DFT results

| Crystal | Space group | Theory | Result | experiment |
|---|---|---|---|---|
| LuIr(BO3)2 | R-3 | HSE06 | calculated least direct gap 4.11 eV | - |
| bismuth trioxide (Bi2O3) | P42/nmc | PBE | density 8.60 g/cm³; energy above competing phases 26 meV/atom; cohesive energy 4.05 eV/atom | Bi2O3 (P21/c): cohesive energy = 1735.6 kJ/mol (298 K, enthalpy of atomisation at 298.15 K); Bi2O3 (α (bismite), P21/c): density = 9.371 g/cm³ (X-ray) |